- tetragonal Ag3Sn4Sr2Zn (P-4m2): r2SCAN meta-GGA absorption cross section per unit volume of a small sphere in water from 400 to 700 nm 18 μm²/μm³, absorption cross section per unit volume of a small sphere in water from 700 to 1350 nm 8.3 μm²/μm³
- tetragonal As2Ni7Sb2Ti (I4/mmm): r2SCAN meta-GGA absorption cross section per unit volume of a small sphere in water from 400 to 700 nm 14 μm²/μm³, absorption cross section per unit volume of a small sphere in water from 700 to 1350 nm 3.7 μm²/μm³